DFT results

r2SCAN meta-GGA predicts that the point defect Cd_Zn[0] (site 1 of 2) in CdZn2Te3 [No. 20] (vs. pure elements, 24 atoms/cell) has a formation energy of 0.09 eV. MACE-MPA-0 (machine-learned potential) gives a neutral N interstitial in Fe6Al2B [P-62m] (27-atom cell, from the pure elements) a formation energy of 0.01 eV. DFT-LDA gives a neutral Sc-on-Zn antisite (site 4 of 4) in Mg3ScZn8 [P3m1] (36-atom cell, from the pure elements) (remark: doubtful: it includes the strain energy of another functional's geometry) a formation energy of 0.20 eV. HSE06 hybrid DFT predicts that the point defect In_Cu[0] in IrCuIn4 [No. 123] (vs. pure elements, 24 atoms/cell) (remark: doubtful: it includes the strain energy of another functional's geometry) has a formation energy of 0.66 eV. r2SCAN+SOC predicts that the point defect Mo_i[0] in ZrMoN2 [No. 187] (vs. pure elements, 32 atoms/cell) has a formation energy of 4.13 eV. HSE06 hybrid DFT predicts that the point defect As_P[0] (site 4 of 5) in In3Al3P5As [No. 25] (vs. pure elements, 24 atoms/cell) (remark: doubtful: it includes the strain energy of another functional's geometry) has a formation energy of 0.08 eV. DFT (PBEsol) gives the point defect V_Pr[0] in PrCu2Ge2 [No. 139] (vs. pure elements, 25 atoms/cell) a formation energy of 4.06 eV. r2SCAN meta-GGA predicts that the point defect V_Cd[0] (next to 2 Se and 2 Te) in Cd3Zn2Se4Te [No. 44] (vs. pure elements, 30 atoms/cell) has a formation energy of 2.40 eV.